[LAK ΔSCF on r2SCAN geometries] a-InGaZnO4 model prepared by cooling at 270 K/ps, Zn atom (neighbours O at 2.06, 2.08, 2.26 and 2.31 Å; H at 1.67 Å; nearest metal Zn at 3.14 Å; 1.67 Å from the defect) at an O vacancy holding two H (charge 0; as two H on metals; the missing O was bonded to 2 In and 2 Zn; nearest metals Zn at 1.8 Å, Zn at 2.0 Å, In at 2.2 Å, Ga at 3.4 Å and Ga at 3.5 Å) (remark: not checked against measurements; a learned potential made the glass; includes a lasting rearrangement of the glass): core-level Zn 2p binding-energy shift (relative to its element's mean in the defect-free film) = 0.31 eV
[r2SCAN on PBEsol geometries] WSi2 in I4/mmm, No. 139, hydrogen atoms inserted at random interstitial positions, 12.2 per 100 lattice sites: rough share of the projected density of states at the Fermi level (on W) = 67 %, rough share of the projected density of states at the Fermi level (on Si) = 33 %, rough share of the projected density of states at the Fermi level (on H) = 0.0 %